Computed values

Within PBE0-D3(BJ)//ωB97X-D3(BJ), the gas-phase dissociative electron attachment e⁻ + 1,3-C4H6 → CH2CHCHCH⁻ + H (parent molecule: 1,3-butadiene) (remark: not checked against measurements) is found to have a thermochemical threshold energy at 0 K of 3.65 eV. adsorbed In atom (In_ad) on free-standing monolayer 1T-SnS$_2$ was studied in r²SCAN+rVV10 (remark: a shallow level, mostly set by the cell's size; depends on the cell's size; such values missed their lab check), where its transition level above valence band (+1/0) equals 1.53 eV, its transition level below conduction band (+1/0) equals 0.42 eV and its transition level relative to the vacuum level (+1/0) equals -5.58 eV. An In atom (bonded to 6 O; 2.76 Å from the defect) at an O vacancy holding two H (charge 0; as two H on metals; the missing O was bonded to 1 In and 2 Ga; nearest metals Ga at 1.9 Å, Ga at 2.0 Å, In at 2.3 Å, In at 3.2 Å and Ga at 3.2 Å) in amorphous In-Ga oxide (In:Ga = 3:1) was studied in r2SCAN meta-GGA (remark: not checked against measurements; a learned potential made the glass; with the core hole its sign may differ), where its initial-state In 1s binding-energy shift (relative to its element's mean in the defect-free film) equals 0.01 eV and its initial-state In 1s binding-energy shift (relative to the same atom without the defect) equals 0.04 eV. Within a collision-limit estimate on r²SCAN-D4//PBE0-D3(BJ), the gas-phase reaction [Hf(OiPr)4]2 → 2 Hf(OiPr)4 (remark: not checked against measurements; at the collision or kT/h limit) is found to have a log10 of an upper bound on the high-pressure rate constant in s⁻¹ (400 °C) of 13.1. a free-standing graphene sheet with a six-atom vacancy (one ring), N substituted at its 6 edge sites and one N$_2$ molecule on top was studied in RPBE-D3(0) on r²SCAN+rVV10 geometries (remark: r2SCAN+rVV10 missed its lab check on the few such cases measured), where its adsorption energy (in its physisorption well on the way in, negative if bound) equals -0.161 eV and its adsorption energy (in its physisorption well on the way out, negative if bound) equals -0.069 eV. N on O's site in amorphous InGaZnO4 (cooled at 270 K/ps) was studied in HSE06 hybrid DFT (remark: a learned potential made the glass; not checked against measurements, and a related check on crystals missed; a single hole may be bound too weakly), where its standard deviation over sites of the effective correlation energy U equals 0.54 eV. The etch step *OH + *OH → *O + H2O(g) (H2O forming from OH and a neighbouring OH; once the site has reacted with 2 HCl) on clean SrO-terminated (001) surface of tetragonal SrTiO$_3$ (lateral cell area of 1.21 nm²) was studied in r²SCAN+rVV10 (remark: the saddle covers only a later part of the step), where its O-H distance at the transition state (a bond that the reaction forms) equals 1.16 Å, its O-H distance at the transition state (a bond that the reaction breaks) equals 1.24 Å, its O-Ti distance at the transition state (a bond that the reaction breaks) equals 5.67 Å, its O-Sr distance at the transition state (a bond that the reaction breaks, shorter of two) equals 2.67 Å, its O-Sr distance at the transition state (a bond that the reaction breaks, longer of two) equals 4.29 Å and its lower bound on the transition state's imaginary frequency equals 234 cm-1. The mean spectrum of 8 random O atoms in amorphous indium gallium zinc oxide with an atomic ratio of In:Ga:Zn = 1:1:4 (no defects, quench #1, broadening = 1 eV, energy calibrated to expt. ZnO peak) was studied in r²SCAN with a full core hole (remark: not checked against measurements; a learned potential made the glass), where its peak cross-section of the O K-edge absorption (the only peak) equals 0.91 Mb. Within rev-vdW-DF2//r²SCAN+rVV10, HNEtMe adsorbed on amorphous SiO2 with 4.1 OH per nm² (coverage 0.69 per nm², reacted: C3H10N (with H from the surface, unbound)) (remark: the same calculation in r2SCAN+rVV10 missed its lab check; one small patch, and a learned potential made the glass; the surface is metastable, as it has a lower form; other products may be lower) is found to have a reactive adsorption energy from the gas (negative if exothermic) of -1.18 eV. Within r²SCAN+rVV10//rev-vdW-DF2, HCOOH* → COOH* + H* on EtCp-precovered Ru(0001) (1.9 EtCp/nm²) (simulation cell of 1.59 nm² in the surface plane) (remark: not checked against measurements) is found to have a reaction energy (each species adsorbed separately) of -0.96 eV. Within LAK on r²SCAN geometries, an H atom (neighbours In at 1.84 Å (which has 5 O), Ga at 2.15 Å (4 O); nearest O at 2.59 and 2.72 Å) at interstitial H (charge -1; as H on metal; nearest metals In at 1.8 Å, Ga at 2.1 Å, Ga at 3.1 Å, Ga at 3.4 Å and Ga at 3.7 Å) in In-Ga-O in the amorphous phase (In:Ga at. ratio 1:2) (remark: such values missed their lab check, which had only other elements; a learned potential made the glass; usually not the lowest form at this charge) is found to have a quadrupole coupling C_Q of ²H of 0.058 MHz and a field-gradient asymmetry η of 0.08. The reaction [C2H3O2]* + HfCl4 → Cl* + [C2H3O2]HfCl3* at a full inhibitor layer of acetic acid (bound by AcOH → C2H3O2* + ½ H2; 6.8 per nm²), less one molecule per cell, on clean Co(0001) (lateral cell area: 1.47 nm²) was studied in optB88-vdW//r²SCAN+rVV10 (remark: not checked against measurements), where its reaction energy (from the separated reactants to the adsorbed products) equals -2.25 eV. The H$_{\mathrm{i}}$–H$_{\mathrm{i}}$ center in sapphire (Al$_2$O$_3$) (charge +2, C1 symmetry, local vibrational mode: the 4th highest of 6, a bend or wag of H across its bond to O) was studied in r2SCAN meta-GGA, where its harmonic wavenumber equals 1247 cm-1, its harmonic wavenumber (D in place of H at both of the defect's H) equals 923 cm-1 and its harmonic wavenumber (¹⁸O in place of ¹⁶O at an O 0.99 Å from the defect's H) equals 1245 cm-1. Within rev-vdW-DF2, CH$_2$C(CH$_2$)N/CoSi$_2$(111) (Si-terminated) is found to have a shortest bond from adsorbate C to surface Si of 1.95 Å, a shortest bond from adsorbate N to surface Si of 1.75 Å, a shortest bond from adsorbate N to surface Co of 2.04 Å, a C-H bond length within the adsorbate of 1.10 Å, a longest C-C bond length within the adsorbate of 1.48 Å and a C-N bond length within the adsorbate of 1.33 Å. The Cl$_{\mathrm{S}}$–N$_{\mathrm{S}}$ center in 2H-WS$_2$ (2H polytype, at the measured lattice, charge 0, C3v symmetry, local vibrational mode: the 2nd highest of 3) was studied in GGA-PBEsol, where its harmonic wavenumber equals 573 cm-1. Cleavage along a (111) plane doped with Ru at Cu sites in Cu (space group Fm$\bar{3}$m) (Γ_Ru = 4.52 nm⁻² (1 per 4 primitive 2D cells), cell charge q = 0, cut between atomic planes spaced by 2.06 Å, post-cleavage state with Ru on the geometry-optimized surface) was studied in r2SCAN meta-GGA, where its Bader charge of Ru equals -0.25 e, its shortest Ru-Cu distance equals 2.527 Å and its height of Ru above the outermost host atom equals 0.00 Å. Within r²SCAN-D4//PBE0-D3(BJ), the gas-phase reaction Ru(iPr-fmd)3 → Ru(iPr-fmd)2 + iPr-fmd (iPr-fmd: N,N'-diisopropylformamidinato) (remark: not checked against measurements) is found to have a bond dissociation enthalpy at 298 K of 279.7 kJ/mol. a free-standing (101) slab of tetragonal (P42/nmc) Hf$_{0.5}$Zr$_{0.5}$O$_2$ with 5 cation layers (indexed with a = 3.6 Å, b = 3.6 Å, c = 5.2 Å, alternating Hf/Zr layers, coverage of 5 H$_2$O per 45 Å² surface cell on each side) was studied in PBEsol on r²SCAN+rVV10 geometries (remark: the same calculation in r2SCAN+rVV10 missed its lab check), where its surface energy (mean of both faces, relative to the crystal and free H2O at 0 K) equals -0.61 J/m2 and its energy change from the bare film (per H2O taken up, negative if favorable) equals -1.030 eV. A Si atom (in C3H7Si; bonded to C, and to 4 Mo of the surface) of reacted Si(nPr)Cl3 (split into C3H7Si (on Mo) and 3 × Cl (on Mo)) on clean Mo(110) (surface concentration Γ = 0.89 nm⁻²) was studied in RPBE ΔSCF on r²SCAN+rVV10 geometries (remark: not checked against measurements; other products may be lower), where its core-level Si 2p3/2 binding-energy shift (relative to Si bonded to C and 3 Cl in gaseous Si(nPr)Cl3, after adding the adsorbate-free surface's work function) equals -5.59 eV. Within optB88-vdW//r²SCAN+rVV10, the reaction PhCOOH → C7H5O2* + H* (by O-H scission; PhCOOH = benzoic acid) on a-HfO$_2$ slab with 6.7 surface OH per nm² (lateral cell area: 1.19 nm²) (remark: not checked against measurements; one patch of a glass that a learned potential made; other bonds change too) is found to have a reaction energy (from the separated reactants to the adsorbed products) of -1.55 eV. Within RPBE on rescaled r²SCAN geometries, the Ti-P pair (Ti on Al's site and P on Al's site) in Al (space group Fm-3m) (108-site supercell) (remark: the same calculation in r2SCAN missed its lab check on indium's pairs in Cu and Ag; takes r2SCAN's k-mesh correction, which is too large for this functional) is found to have a binding energy (of the most stable configuration found, positive if they attract) of 0.152 eV. Within ωB97X-D3(BJ), the reactant complex of the gas-phase protolysis Rh(Me-amd)(CO)2 + HCOOH → Rh(HCOO)(CO)2 + HMe-amd (singlet; HMe-amd: N,N'-dimethylacetamidine, Me-amd: N,N'-dimethylacetamidinate) is found to have an entropy at 298 K and 1 bar relative to the separated reactants of -165.5 J/(mol K) and a total Hirshfeld charge on the first reactant's atoms of 0.11 e. *Al(CH$_2$CHCH$_2$)I$_2$ → *Al(CH$_2$CHCH$_2$)I + *I on the Al/Ir-terminated IrAl(110) facet was studied in optB88-vdW//rev-vdW-DF2 (remark: this method puts whole depositions too far uphill), where its reaction energy (each species adsorbed separately) equals -0.03 eV. Within r²SCAN (VASP), As on Ge's site at the extrinsic stacking fault on (111) in Ge (space group Fd-3m) (charge 0, with its carrier, as in a heavily doped crystal) is found to have a Bader charge of As (on the site nearest the fault plane) of -0.4 e, a shortest As-Ge distance (on the site nearest the fault plane) of 2.498 Å, a displacement of As off its site (on the site nearest the fault plane) of 0.01 Å, a Bader charge of As (far from the fault) of -0.4 e, a shortest As-Ge distance (far from the fault) of 2.507 Å and a displacement of As off its site (far from the fault) of 0.00 Å. Within ωB97M-V/SMD//B3LYP-D4 with no outer waters, the aqueous conversion of [WO2Cl(OH)2(H2O)]⁻ (distorted octahedral, singlet) to [WO3Cl]⁻ (tetrahedral, singlet) (stoichiometry completed with H₂O(l)) (remark: not checked against measurements) is found to have a standard Gibbs energy change at 25 °C of 10.4 kJ/mol. the gas-phase reaction InMe2(dmp) + H2O → InMe(OH)(dmp) + CH4 (dmp: 3-dimethylaminopropyl) was studied in PBE0-D3(BJ) (remark: not checked against measurements), where its reaction enthalpy at 298 K equals -69.5 kJ/mol and its reaction entropy at 298 K and 1 bar equals -12 J/(mol K). The reaction NMe3 → C3H8N* + H* (by C-H scission, on the surface's metal atoms; NMe3 = trimethylamine) on bare TiN(100) (1.16 nm² cell, gas at 10 Pa) was studied in transition-state theory on rev-vdW-DF2//r²SCAN+rVV10 (remark: this method missed its lab check on sticking probabilities; assumes that the H is carried off), where its log10 of the net rate per site in s⁻¹, ignoring competing reactions (150 °C) equals -10.2, its log10 of the net rate per site in s⁻¹, ignoring competing reactions (250 °C) equals -8.3, its log10 of the net rate per site in s⁻¹, ignoring competing reactions (350 °C) equals -7.0 and its log10 of the net rate per site in s⁻¹, ignoring competing reactions (450 °C) equals -6.0. dissociative electron attachment to gas-phase CH$_4$ yielding H⁻ and CH$_3$ was studied in r²SCAN-D4//ωB97X-D3(BJ) (remark: not checked against measurements), where its thermochemical threshold energy at 0 K equals 3.57 eV. the gas-phase reaction Mo(NEt2)6 + NH3 → Mo(NH2)(NEt2)5 + HNEt2 was studied in ωB97M-V//PBE0-D3(BJ) (remark: not checked against measurements; a species has a lower, rearranged form), where its reaction enthalpy at 298 K equals -20.1 kJ/mol, its Gibbs energy of reaction at 298 K and 1 bar equals -38 kJ/mol, its Gibbs energy of reaction at 500 K and 1 bar equals -51 kJ/mol and its Gibbs energy of reaction at 700 K and 1 bar equals -64 kJ/mol. Within r²SCAN-D4/SMD//B3LYP-D4, the aqueous cleavage of the Sn-N bond of Sn(OH)3-NHSn(OH)3 (a cluster model of the oxidised surface of a nitride of Sn) by HCl (3 further explicit waters, etchant at 1 mol/L, its parts already together, a path on which the metal first binds the new group) (remark: this method missed its lab check; the metal has fewer neighbors than in many solids, so may react far more easily than its film; the metal may hold too few waters; ωB97M-V's barriers on metals are below measured ones; forms with a further bridge, which can be much lower, were left out) is found to have a Gibbs energy barrier at 25 °C (largest rise from the reactants or any minimum reached first) of 54.8 kJ/mol and a log10 of the Eyring rate per bond in s⁻¹ (25 °C, 1 mol/L of preassociated etchant) of 3.2. gaseous NbBr3⁺ (doublet, cation of: niobium tribromide) was studied in ωB97X-D3(BJ), where its Nb-Br distance (center to ligand) equals 2.330 Å and its Br-Nb-Br angle equals 118 degrees. Within r²SCAN-D4/SMD//B3LYP-D4, the aqueous cleavage of the Si-O bond of SiF3-OSO2OH (a cluster model of SiO2 in sulfuric acid) by water (associative pathway in pure water, 3 extra explicit H2O) (remark: this method missed its lab check; the change with temperature is unreliable) is found to have a log10 of the Eyring rate per bond in s⁻¹ (80 °C, in pure water) of 10.5 and a log10 of the Eyring rate per bond in s⁻¹ (160 °C, in pure water) of 10.9.